DFT results

Cd knocked out of GaP at +0.8% strain by PBEsol Born-Oppenheimer dynamics with relativistic knock-on kinematics -> knock-on threshold electron energy 275 keV